* Cu_Si at the CoSi2(111)/Ti(0001) coincidence interface (Si-terminated CoSi2), in place of the most compressed Si, solute density 1 per 0.86 nm², commensurate at 7:12 surface cells, rotated through 10.9°, Ti lattice strained by -2.2% and -2.2%: r²SCAN (remark: not checked against measurements; an idealized interface, with no sites tried inside the Ti; the partner has distorted; the host has moments that may be an artifact; the interface was relaxed in a higher electronic state) segregation energy from a substitutional site in bulk CoSi2 (negative if bound) -0.31 eV
* P substituting for Si at the coincidence interface of Si-terminated CoSi2(111) with Si-terminated 3C-SiC(111), one solute atom per 1.10 nm², matched at 9:13 surface cells, rotated by 13.9°, SiC strained by 1.5% and 1.5%: r²SCAN (remark: not checked against measurements; an idealized interface, with no sites tried inside the SiC) segregation energy from a substitutional site in bulk CoSi2 (negative if bound) (most stable site) -0.69 eV
* Cl-for-Si substitution at the Si-terminated CoSi2(111)/Ta-terminated TaN(0001) (WC-type) CSL interface, 1 solute per 0.86 nm², 7:12 surface unit cell match, twist angle 10.9°, TaN strain -2.2% and -2.2%: RPBE (remark: not checked against measurements; an idealized interface, with no sites tried inside the TaN) segregation energy from a substitutional site in bulk CoSi2 (negative if bound) (most stable site) -0.83 eV